First-principles data

Sc3RhNi2Sn3, (10-10) film, roughly 13 angstroms thick, using the ordered phase's crystallographic axes, outermost scandium atoms replaced by yttrium / PBEsol / mean nearest-neighbour distance 2.640 Å / out-of-plane distance between the outermost atoms 11.33 Å / separation between a replacement atom and the closest atom in the rest of the thin film 2.768 Å
MgHfPtZn(110) slab (space group F-43m, No. 216), film thickness 4.5 Å / r2SCAN / mean nearest-neighbour distance 2.660 Å / film thickness t from the outermost nuclear positions 2.698 Å / shortest nearest-neighbor distance 2.598 Å